First-principles data

tribarium silicate (1 1 2) [I4/mcm, No. 140] (top layer a half-occupied layer of Ba, then O, from the bulk band edges) was studied in HSE, where its electron affinity equals -1.9 eV.